At the B3PW91 level, triclinic Tl2GeSe3 (space group No. 2) shows a computed smallest direct gap of 2.076 eV. Experimentally, it has a band gap of 1.7 eV (triclinic).

According to DFT-HSE06, monoclinic K3NaAu2Sb2 (space group No. 6) has a computed smallest direct gap of 1.426 eV and a hole mass (harmonic mean over directions) of 0.917 m_e.